* orthorhombic Pd-Au-Ag compound PdAuAg₂ in Pmm2, point defect V_{Ag}[0] (next to 6 Ag, 2 Au and 4 Pd), 32-atom simulation cell: PBEsol average outward relaxation of the first-neighbor shell around the defect -0.033 Å, maximum displacement of a host atom from its unrelaxed position 0.072 Å
* cubic Th-Pt compound ThPt₂ in Fd3̄m, point defect V_{Pt}[0], 24-atom simulation cell: r2SCAN average outward relaxation of the first-neighbor shell around the defect -0.098 Å, maximum displacement of a host atom from its unrelaxed position 0.116 Å
* monoclinic In₃Al₂P₃As₂ in Cm, point defect V_{In}[0] (site 1 of 3), 30-atom simulation cell: PBEsol average outward relaxation of the first-neighbor shell around the defect -0.382 Å, maximum displacement of a host atom from its unrelaxed position 0.588 Å
* cubic BAs, point defect V_{As}[0], 32-atom simulation cell: PBEsol average outward relaxation of the first-neighbor shell around the defect 0.105 Å, maximum displacement of a host atom from its unrelaxed position 0.105 Å